{"formula": "Ta(110) (clean surface)", "case": "ordered monolayer of the thiol C6H5F9S (R-SH → RS* + ½ H2, R = 1H,1H,2H,2H-perfluorohexyl)", "xc": "optB88-vdW on rev-vdW-DF2 geometries", "remark": "this kind of calculation missed its lab check", "packing density with the lowest energy per molecule (out of 2.61, 3.26 and 3.72) [molecules/nm²]": 3.26}
{"formula": "hydroxylated α-Al2O3(0001) slab with 15.3 bridging OH per nm² of surface", "case": "ordered monolayer of the aminosilane C15H33NSi (O-H* + R-SiMe2(NMe2) → O-SiMe2R* + HNMe2, R = undec-10-enyl)", "xc": "optB88-vdW on rev-vdW-DF2 geometries", "remark": "this kind of calculation missed its lab check", "packing density with the lowest energy per molecule (out of 2.04, 2.56 and 3.41) [molecules/nm²]": 2.04}
{"formula": "bare monoclinic ZrO2(-111)", "case": "ordered monolayer of the alcohol C8H18O (R-OH → RO* + H*, R = octyl, H* on a surface anion)", "xc": "r2SCAN+rVV10 on rev-vdW-DF2 geometries", "remark": "this kind of calculation missed its lab check; at one density or more, protons moved, so the layer isn't quite the equation's product", "packing density with the lowest energy per molecule (out of 2.25 and 4.51) [molecules/nm²]": 2.25}
{"formula": "bare TiN(100)", "case": "ordered monolayer of the phosphonic acid C11H26NO3P (R-PO(OH)2 → RPO3H* + ½ H2, R = 11-aminoundecyl)", "xc": "BEEF-vdW on rev-vdW-DF2 geometries", "remark": "this kind of calculation missed its lab check", "packing density with the lowest energy per molecule (out of 3.2, 3.74 and 4.48) [molecules/nm²]": 4.48}